We ran HSE06 hybrid DFT on RhLa$_{3}$O$_{6}$ (R-3) and found that its calculated band gap is 3.27 eV.